formula, symmetry, case, theory, remark, result
8-formula-unit anatase TiO₂ cell containing 2 substitutional Ga_Ti and 2 interstitial H_i, -, "most stable ordering identified (P21), optimized at zero stress, undistorted anatase axes labeled so that a ≤ b, single-domain state at 0 K and fixed strain", DFT-LDA, the same calculation in r2SCAN+rVV10 missed its lab check, ⟨εs⟩ 31.1; zero-frequency relative permittivity along a 37.8; static permittivity εb 37.8; static εr along c 17.7
amorphous In-Ga oxide (In:Ga = 2:1), -, "O atom (bonded to 3 In and 1 Ga; 3.37 Å from the defect) at interstitial H (charge +1; as a hydroxyl; nearest metals Ga at 2.5 Å, Ga at 2.6 Å, Ga at 2.6 Å, In at 2.8 Å and In at 2.9 Å)", HSE06 on r2SCAN geometries, such values missed their lab check; a learned potential made the glass, C_Q(¹⁷O) 2.65 MHz
fragmentation of an isolated RuF₂(CO) molecule into RuF₂⁻ and CO upon electron attachment, -, -, B2GP-PLYP-D3(BJ)//ωB97X-D3(BJ), not checked against measurements, minimum energy thermochemically required for the reaction at 0 K -0.94 eV
diamond cubic Si, "Fd3̄m, no. 227", "interstitial O adjacent to a vacancy, lowest formation energy configuration for each q", r²SCAN, -, "defect relaxation volume for q = 0 -13.3 Å3; lower bound over defect orientations of the formation energy change per unit tensile biaxial strain in the (001) plane, defect charge 0 1 meV/%; biaxial strain coefficient of the defect formation energy ((001) plane, tensile positive), highest value over all orientations, charge state 0 302 meV/%; strain derivative of the defect formation energy for uniaxial stress along [110] (tensile strain positive), charge state 0, minimum over defect orientations 1 meV/%; dE_f/dε for uniaxial stress ∥ [110] (ε > 0 in tension, q = 0, max. over orientations) 146 meV/%"